scheelite-type KO$_4$I, on the lattice of KO4Br by r2SCAN => hole effective mass (harmonic mean over directions) 7.468 mₑ
Re$_2$AuNaO$_8$ in I$\bar{4}$, at 1.5 GPa by PBE => hole effective mass (harmonic mean over directions) 3.990 mₑ
GaInNAs in R3m by PET-OMat-S (machine-learned potential) => formation enthalpy -0.10 eV atom⁻¹
Ge5S2Se3 in R-3m by PET-OMat-S (machine-learned potential) => formation enthalpy -0.20 eV atom⁻¹
zirconium carbosulfide MAX phase by PBE (remark: doubtful: it includes the strain energy of another functional's geometry) => formation enthalpy -1.45 eV atom⁻¹
Ni$_3$Pt$_3$RuMn in P4mm, +1% biaxial strain in the (001) plane by PBE => lattice strain Δd/d$_0$ of the (001) planes -1.224 %
Al$_3$PAs$_2$ in P3m1, -2.4% biaxial strain in the (0001) plane by r2SCAN => calculated min. direct gap 2.816 eV
NaSr2AsI2 in P-6m2 by GW (G₀W₀@LDA) => calculated min. direct gap 1.420 eV
ZrTiNbN3 in P3m1 by PET-OMat-S (machine-learned potential) => Voigt–Reuss–Hill shear modulus 124.8 GPa, VRH-averaged elastic modulus E 323.5 GPa, elastic tensor component C$_{11}$ 410.9 GPa, elastic tensor component C$_{12}$ 160.4 GPa, elastic tensor component C$_{13}$ 214.2 GPa, elastic tensor component C$_{33}$ 389.7 GPa
Al$_2$GaIn$_4$P$_7$ in R3m, -3% uniaxial strain along [0001] by PBEsol => lattice parameter a 4.057 Å, lattice constant c 67.12 Å, D$_{calc}$ 4.164 g/cc, average nearest-neighbor distance 2.408 Å, minimum first-shell distance around Al 2.325 Å, longest Al–neighbour distance in the first coordination sphere 2.426 Å
rock salt indium nitride in Fm$\bar{3}$m, +1.6% biaxial strain in the (001) plane by RPBE => lowest ω$_{opt}$(Γ) (< 0 if imaginary) 163.0 cm⁻¹
ordered GeZnSe$_{0.5}$Te$_{1.5}$ in P4/mmm by PET-OMat-S (machine-learned potential) => formation enthalpy -0.16 eV atom⁻¹
Ti$_2$SrB$_2$O$_7$ in R32, on the lattice of SrAl2B2O7 by r2SCAN => magnetization M 0.17 Bohr magnetons per atom
ordered W$_{0.5}$Mo$_{0.5}$S$_2$ in P$\bar{6}$m2, +1.5% uniaxial strain along [0001] by LDA => elastic strain energy 0.344 meV atom⁻¹, longitudinal stress in uniaxial tension (+) or compression (−) 0.701 GPa
Al$_6$NbTi in C2/m by MACE-MPA-0 (machine-learned potential) => cell volume per atom 15.5 A^3/atom
Ga$_3$PBiSb in Cm by MACE-MPA-0 (machine-learned potential) => Voigt–Reuss–Hill shear modulus 24.86 GPa, VRH-averaged elastic modulus E 64.20 GPa
ordered Zn$_{0.5}$Hg$_{0.5}$Se in P$\bar{4}$m2 by r2SCAN => cell volume per atom 26.0 A^3/atom
LaSbFe$_2$O$_6$ in R32 by PBE => magnetization M 0.64 Bohr magnetons per atom
BiLiOS in P4/nmm by LDA => lowest ω$_{opt}$(Γ) (< 0 if imaginary) 71.39 cm⁻¹
GeC$_5$ in P3m1, +1.2% biaxial strain in the (0001) plane by PBEsol => hole effective mass (harmonic mean over directions) 0.454 mₑ, elastic strain energy 4.653 meV atom⁻¹, average in-plane stress (tensile positive) 8.153 GPa
Pt$_3$MnO$_8$ in C2/m, +0.75% biaxial strain in the (001) plane by PBE => maximum local spin moment 2.715 Bohr magnetons, elastic strain energy 1.001 meV atom⁻¹, average in-plane stress (tensile positive) 1.933 GPa
Sc$_2$YN$_3$ in P4/mmm, -0.75% biaxial strain in the (100) plane by PBEsol => cell volume per atom 12.1 A^3/atom
ordered Ga$_{0.5}$Sc$_{0.5}$N in P4/mmm by SevenNet-l3i5 (machine-learned potential) => formation enthalpy -0.96 eV atom⁻¹
MnCoSn2O6 in R3, +1.5% biaxial strain in the (0001) plane by PBE (remark: not the ground state) => magnetization M 0.79 Bohr magnetons per atom
SnZrS$_4$ in P$\bar{3}$m1 by PBE+D3(BJ) => lattice parameter a 3.650 Å, lattice constant c 11.50 Å, D$_{calc}$ 4.231 g/cc, average nearest-neighbor distance 2.569 Å
CsSbO$_2$ in C2/c by PBE => electron effective mass 0.95 mₑ
HgCd$_5$Se$_6$ in P$\bar{3}$m1, at 2 GPa by MACE-MPA-0 (machine-learned potential) => cell volume per atom 23.1 A^3/atom
HgSr$_2$B$_2$O$_6$ in R$\bar{3}$m, -1% biaxial strain in the (0001) plane by r2SCAN => lattice parameter a 5.214 Å, lattice constant c 18.23 Å, D$_{calc}$ 5.727 g/cc, average nearest-neighbor distance 1.702 Å, minimum first-shell distance around B 1.380 Å, longest B–neighbour distance in the first coordination sphere 1.380 Å
VTaN$_2$ in P$\bar{6}$m2, -1.2% biaxial strain in the (10-10) plane by PBE => elastic strain energy 7.170 meV atom⁻¹, average in-plane stress (tensile positive) -9.669 GPa
NiF$_2$ (nickel fluoride) in P4$_2$/mnm, on the lattice of MnF2 by PBE => polycrystalline shear wave velocity 2.641 km s⁻¹, Debye temperature (elastic) 363.6 K [experiment: unstrained NiF2 (rutile, P42/mnm): transverse speed of sound 3.088 km/s (300 K, isotropic Hill average from single-crystal elastic constants, ultrasonic pulse), Debye temperature 461.9 K (300 K, from elastic constants, from Hill average sound velocities at room temperature, ultrasonic pulse)]
GaYCu$_2$S$_4$ in I$\bar{4}$ by SevenNet-l3i5 (machine-learned potential) => cell volume per atom 21.3 A^3/atom
Sn3Si7C2 in P3m1, at 8 GPa by PBEsol => density of electronic states g(E) within roughly 0.4 eV on either side of the Fermi level 0.253 states/eV per atom